{"compound": "ZnTeO4", "space_group": "P2/c", "system": "+2.4% biaxial strain in the (010) plane", "method": "MACE-MPA-0 (machine-learned potential)", "lowest ω_opt(Γ) (< 0 if imaginary) [1/cm]": 88.24}
{"compound": "AlBP2", "space_group": "R3m", "system": "at 2 GPa", "method": "r2SCAN", "lowest ω_opt(Γ) (< 0 if imaginary) [1/cm]": 143.5, "average κL at room temperature [W/(m K)]": 69.89, "κph(300 K) perpendicular to the c axis [W/(m K)]": 68.79, "c-axis lattice thermal conductivity at room temperature [W/(m K)]": 72.07, "κl,avg (300 K, no isotope scattering) [W/(m K)]": 71.00}
{"compound": "ordered Cd0.6Zn0.4S0.8Se0.2", "space_group": "R3m, rhombohedral", "system": "-1.5% uniaxial deformation along [11-20], cell otherwise fixed", "method": "Stillinger-Weber (force field)", "lowest ω_opt(Γ) (< 0 if imaginary) [1/cm]": 48.19}
{"compound": "ordered Mg0.25Hg0.375Zn0.375Te", "space_group": "P3m1, trigonal", "method": "PBEsol", "lowest ω_opt(Γ) (< 0 if imaginary) [1/cm]": 13.15, "average κL at room temperature [W/(m K)]": 1.503, "κph(300 K) perpendicular to the c axis [W/(m K)]": 1.777, "κl,avg (300 K, no isotope scattering) [W/(m K)]": 1.523}
{"compound": "Si3C", "space_group": "C2/m, monoclinic", "system": "+1.5% biaxial strain in (001), no Poisson relaxation", "method": "PET-OMat-S (machine-learned potential)", "lowest ω_opt(Γ) (< 0 if imaginary) [1/cm]": 98.07}
{"compound": "ScCuS2", "space_group": "P3m1, trigonal", "method": "HISS+SOC", "lowest ω_opt(Γ) (< 0 if imaginary) [1/cm]": 91.43}
{"compound": "CsPtH2", "space_group": "Cmcm, orthorhombic", "method": "PET-MAD-S 1.6 (machine-learned potential)", "lowest ω_opt(Γ) (< 0 if imaginary) [1/cm]": 25.63}
{"compound": "ordered Mg0.25Hg0.75S0.5Te0.5", "space_group": "R3m, rhombohedral", "system": "biaxially strained by +1% in the (0001) plane", "method": "MACE-MPA-0 (machine-learned potential)", "lowest ω_opt(Γ) (< 0 if imaginary) [1/cm]": 20.86}
{"compound": "TiPdGe", "space_group": "F-43m, cubic", "system": "biaxially strained by +1.5% in the (110) plane", "method": "r2SCAN", "lowest ω_opt(Γ) (< 0 if imaginary) [1/cm]": 195.7}
{"compound": "Ni8Sn", "space_group": "I4/mmm", "system": "-3% biaxial strain in the (001) plane", "method": "SevenNet-l3i5 (machine-learned potential)", "lowest ω_opt(Γ) (< 0 if imaginary) [1/cm]": 104.7}
{"compound": "CuAu-type copper indium ditelluride", "method": "r2SCAN", "lowest ω_opt(Γ) (< 0 if imaginary) [1/cm]": 47.81, "average κL at room temperature [W/(m K)]": 8.289, "κph(300 K) perpendicular to the c axis [W/(m K)]": 8.760, "c-axis lattice thermal conductivity at room temperature [W/(m K)]": 7.348, "κl,avg (300 K, no isotope scattering) [W/(m K)]": 8.408, "measured": "CuInTe2 (chalcopyrite, I-42d): thermal conductivity 4.9 W/(m K) (300 K)"}
{"compound": "LaH2Br", "space_group": "R-3m, rhombohedral", "method": "r²SCAN+D3(BJ)", "lowest ω_opt(Γ) (< 0 if imaginary) [1/cm]": 42.20}
{"compound": "Zr2GaSb3", "space_group": "P-4m2, tetragonal", "method": "PBEsol", "lowest ω_opt(Γ) (< 0 if imaginary) [1/cm]": 86.66}
{"compound": "HfPbO4", "space_group": "P-421m, tetragonal", "method": "PBEsol", "lowest ω_opt(Γ) (< 0 if imaginary) [1/cm]": 71.56, "average κL at room temperature [W/(m K)]": 13.85, "κph(300 K) perpendicular to the c axis [W/(m K)]": 13.49, "c-axis lattice thermal conductivity at room temperature [W/(m K)]": 14.55, "κl,avg (300 K, no isotope scattering) [W/(m K)]": 13.89}
{"compound": "Hf2ZrTa3Fe6", "space_group": "Cmmm, orthorhombic", "method": "PBEsol", "lowest ω_opt(Γ) (< 0 if imaginary) [1/cm]": 88.44}
{"compound": "zinc orthosilicate-III", "system": "[001], [010] shear strain component = +1.5%", "method": "r2SCAN", "lowest ω_opt(Γ) (< 0 if imaginary) [1/cm]": 67.94}